Computed values

formula	space group	system	functional	remark	result
gaseous Zn(NHMe)	-	name: (methylamido)zinc	r2SCAN-D4//ωB97X-D3(BJ)	not checked against measurements	ionization energy without geometry relaxation 7.73 eV; EA_vert 1.04 eV; electron affinity (adiabatic) 1.17 eV; vertical detachment energy of the anion 1.39 eV
Ge(001) 2×1 surface with the first layer replaced by Si, without co-adsorbates	-	reaction H* + H* → H2(g) (recombinative desorption) at the two atoms of one dimer (Si-H and Si-H), 2.56 nm² cell	rev-vdW-DF2//r2SCAN+rVV10	r2SCAN+rVV10 missed its lab check on barriers	reaction barrier 2.27 eV; E_a,rev (from adsorbed products) 0.56 eV
CH3CHO adsorbed on the Al/Rh-terminated RhAl(110) surface	-	-	rev-vdW-DF2	-	change in zero-point energy upon adsorption 0.05 eV; total net Bader charge summed over the adsorbate atoms -0.79 e; ΔWF on adsorption, 1.01 nm² per adsorbate -0.31 eV; ω_max of the adsorbate (harmonic) 3024 cm^-1
Co	Fm-3m	vacancy-trapped oxygen, ferromagnetic, vacancies in equilibrium, under 1 bar of O2, if no compound forms	RPBE	not checked against measurements	log10 of the oxygen solubility (atoms per host atom) at 100 °C -15.7; log10 of the oxygen solubility (atoms per host atom) at 400 °C -10.4; log10 of the oxygen solubility (atoms per host atom) at 800 °C -7.8
NH2OH + Si(NH2)4 → NH3 + Si(NH2)3(ONH2) (in water)	-	undissociated molecules at 1 mol/L in pure water, no explicit solvent	LC-ωPBE-D3(BJ)/SMD//B3LYP-D4	checked against only a few measurements	ΔG_rxn at 25 °C -35.4 kJ/mol
bare (110) face of tungsten	-	reaction Mo(CO)6 → Mo(CO)5* + CO* at a full inhibitor layer of acetylacetone (enol) (bound by Hacac → C5H7O2* + ½ H2; 2.7 per nm²), 1.48 nm² cell	r2SCAN+rVV10	not checked against measurements; from a constrained structure, not a true saddle; other bonds change too; the inhibitors move aside, over an unknown barrier; the top may be a constrained point on the way into the layer	transition-state level, with the zero of energy at the separated reactants 1.32 eV; E_TS(inhibited) − E_TS(uninhibited), each at its best site 6.92 eV
amorphous InGaZnO4 of low density (4.75 g/cm³)	-	O atom (bonded to 1 In and 2 Zn; 3.65 Å from the defect) at interstitial H (charge -1; as H on metal; nearest metals In at 1.8 Å, Ga at 2.8 Å, In at 3.1 Å, In at 3.1 Å and Zn at 3.2 Å)	r²SCAN	not checked against measurements; a learned potential made the glass; usually not the lowest form at this charge; without the cell's charged background, about 0.2 eV higher per unit of positive charge; with the core hole its sign may differ	O 1s binding energy shift in the initial-state approximation, relative to the O mean in the pristine film -0.69 eV; initial-state O 1s core-level shift (CLS) from the same atom's binding energy in the pristine structure 0.00 eV
Cp adsorbed on Al/Ni-terminated NiAl(110) precovered with 0.6 Ni(Cp) per nm²	-	1.64 nm² cell	RPBE//rev-vdW-DF2	the same calculation in rev-vdW-DF2 missed its lab check on clean surfaces	formation energy referenced to gas-phase CH4 and H2 7.25 eV
clean α-Al2O3(0001) slab	-	O atom (bonded to C and Ti, and to Al of the surface; one of 3 alike) of intact adsorbed Ti(OiPr)4, coverage 0.73 per nm²	PBEsol ΔSCF on r2SCAN+rVV10 geometries	not checked against measurements	core-level O 1s binding-energy shift (relative to O bonded to C and Ti in gaseous Ti(OiPr)4) 0.57 eV
4H-SiC	-	P–H defect pair (P_Si–H_i), in its lowest form at each charge	DD-r2SCAN	the pair may not be bound; not checked against measurements	lowest principal elastic dipole moment at charge +2 and E_F = E_v (positive sign: defect expands the lattice) -5.7 eV; middle principal elastic dipole moment at charge +2, Fermi level at VBM (sign convention: positive expands the crystal) 0.2 eV; highest principal component of the elastic dipole tensor, P_max (charge state +2, Fermi level at the valence band maximum, positive for expansion of the host) 4.5 eV
gas-phase reaction MoCl5(OH) → MoCl5 + OH	-	-	a collision-limit estimate on PBE0-D3(BJ)	not checked against measurements	log10 of the upper limit to the high-pressure-limit rate constant (s⁻¹) at 200 °C -2.5; log10 of the upper limit to the high-pressure-limit rate constant (s⁻¹) at 300 °C 1.0; log10 of the upper limit to the high-pressure-limit rate constant (s⁻¹) at 400 °C 3.5
the gas-phase reaction SiCl2(CH3)2 → SiCl(CH2)(CH3) + HCl	-	-	CCSD(T)//PBE0-D3(BJ)	not checked against measurements	ΔH_r(T = 298 K) 326.5 kJ/mol
Rh(cyclo[C(CH2)CHCHCHCH])(chd) adsorbed on Rh(211)	-	chd: 1,3-cyclohexadiene	r2SCAN+rVV10//rev-vdW-DF2	the same calculation in rev-vdW-DF2 missed its lab check; a bond is so stretched that an adsorbate may be little more than its pieces; the slab's lower magnetic state isn't used	ΔE_f (vs. Rh(s), CH4(g), H2(g)) 9.87 eV
adsorbate-free Pt (111) facet	-	surface Pt atom (bonded to H and 9 Pt; level with the adsorbate-free surface's top heavy atom; one of 3 alike) beside the adsorbed product of the step Ru(dmbd)(CO)3 → C9H9O3Ru* + H* (Ru(dmbd)(CO)3 dissociates at a C-H bond of one of the diene's methyls; dmbd = 2,3-dimethylbutadiene), coverage 0.94 per nm²	r2SCAN on r2SCAN+rVV10 geometries	the program warned about the relaxation's electronic state; the product may have lower forms	Bader atomic charge q(Pt) in the electronic ground state -0.04 e; Bader charge on core-ionised Pt, counting the hole's positive charge 0.03 e; initial-state Pt 4f7/2 CLS range over like atoms (max − min) 0.05 eV
single adatom of Mo on Ru(0001) with one quarter of its top-layer sites taken by Cr	-	-	GGA-PBEsol	not checked against measurements; the added element's arrangement is assumed	adatom migration barrier for hopping in the most favourable direction 0.705 eV
α-cristobalite SiO2(101) with 4.9 Q3 silanols (single Si-OH) per nm²	-	reaction O-H* + InMe3 → O-InMe2* + CH4 (first ligand exchange), 1.63 nm² cell	transition-state theory on ωB97M-V//r2SCAN+rVV10	r2SCAN+rVV10 missed its lab check on barriers	lg(r/s⁻¹) per free surface site, gas → TS, 1 Torr, 100 °C 1.9; lg(r/s⁻¹) per free surface site, gas → TS, 1 Torr, 200 °C 1.4; lg(r/s⁻¹) per free surface site, gas → TS, 1 Torr, 300 °C 1.1; lg(r/s⁻¹) per free surface site, gas → TS, 1 Torr, 400 °C 1.0; log10[k(100 °C)/s⁻¹], starting from the adsorbed state 3.6; log10[k(200 °C)/s⁻¹], starting from the adsorbed state 5.4
reaction ring-C6* → chain-C6* on Al-terminated θ-CuAl2(001)	-	chain-C6: a chain of bare carbon atoms, ring-C6: a ring of bare carbon atoms	rev-vdW-DF2	-	length of the breaking C-C bond at the TS 2.52 Å; transition-state imaginary-mode wavenumber with immobile slab atoms, sign dropped 174 cm^-1; ΔZPE‡ (forward) -0.10 eV
α-AlF3(11-20)	-	reaction AlH2* + F* + SiH4(g) → AlH3* + SiH3F(g) at a top Al atom (originally bonded to 5 F), 1.39 nm² cell	rev-vdW-DF2//r2SCAN+rVV10	not checked against measurements; a state may be metastable	reaction energy of the ligand's uptake 1.03 eV
CoSi2	Fm-3m	[100](001) slip, between atomic planes 1.30 Å apart, under 2% tensile biaxial strain in the plane	r²SCAN	not checked against measurements	unstable stacking-fault energy, relaxed only along the normal 1954 mJ/m²; fractional slip displacement at the energy maximum, relaxed only along the plane normal 0.25; maximum restoring stress, relaxation along the plane normal only 22.20 GPa
atomic F adsorbed on Ir(211) precovered with 14.6 F per nm²	-	1.09 nm² cell	RPBE//rev-vdW-DF2	the same calculation in rev-vdW-DF2 missed its lab check on clean surfaces; the layer rearranges into a higher form than its reference, and a lower one may exist; the layer has a lower arrangement that the search missed	adsorption energy, with more negative values meaning stronger binding -2.01 eV; weakening of adsorption relative to the clean surface (positive if weaker) 1.77 eV
amorphous ternary oxide containing indium and gallium in a mole ratio of 1 to 5	-	O atom (neighbours Ga at 1.82 Å (which has 4 O), Ga at 1.93 Å (6 O), Ga at 1.98 Å (4 O); 2.76 Å from the defect) at interstitial H (charge -1; as H on metal; nearest metals Ga at 1.7 Å, In at 2.0 Å, Ga at 3.1 Å, Ga at 3.2 Å and Ga at 3.2 Å)	HSE06 ΔSCF on r2SCAN geometries	not checked against measurements; a learned potential made the glass; usually not the lowest form at this charge; includes a lasting rearrangement of the glass; without the cell's charged background, about 0.2 eV higher per unit of positive charge	O 1s chemical shift in binding energy, referenced to the average of all O sites in the defect-free film -0.80 eV
one Mg atom on free-standing nanoporous graphene with a F-terminated one-ring pore (6 C atoms removed, 6 rim atoms each bonded to one F)	-	-	r2SCAN+rVV10	not checked against measurements; a lower state that displaces an atom of the sheet isn't counted	permeation barrier across the sheet, referenced to the lowest-energy site 1.34 eV
Ti(CH3)2Cp2 adsorbed on Si-terminated C54-TiSi2(111)	-	-	r2SCAN+rVV10//rev-vdW-DF2	the same calculation in rev-vdW-DF2 missed its lab check	adsorption energy, with more negative values meaning stronger binding -0.70 eV; ΔE_f (vs. Ti(s), CH4(g), H2(g)) 12.04 eV
vacant O site near the boundary between non-crystalline Al2O3 and non-crystalline InGaZnO4	-	0.7 Å into the amorphous InGaZnO4 from interface 2	HISS	one site in one model; shallow levels aren't counted; a lower structure may be missing	q for E_VBM ≤ E_F ≤ E_CBM in a-InGaZnO4 2 e